DFT results

Task: estimate the r2SCAN+rVV10 result for a film of tetragonal Pb2ZrTiO6 (110) [perovskite (100)] on tetragonal PbTiO3 (100).
Answer: work of separation 2.31 J/m^2, minimum atom–atom distance between film and substrate 2.01 Å and dipole-induced potential shift at the interface -0.169 eV

Task: estimate the r2SCAN+rVV10 result for a film of trigonal TiS2 (0001) on cubic KMnF3 (111).
Answer: work of separation 0.356 J/m^2, minimum atom–atom distance between film and substrate 2.62 Å and dipole-induced potential shift at the interface 0.300 eV

Q: What does r2SCAN+rVV10 give for the interface between Bi (0001) and TiO2-terminated cubic perovskite-type SrTiO3 (001) (remark: this method failed a lab check: a work of adhesion's change between two substrates)?
A: The work of separation is 0.410 J/m^2, the W_adh (upper limit 2 × metal surface energy) is 0.414 J/m^2 and the contact angle is 70.6 °.

Task: estimate the r2SCAN+rVV10 result for a film of cubic Fe (110) on tetragonal MgF2 (100) (remark: this method failed a lab check: work of separation).
Answer: work of separation 0.605 J/m^2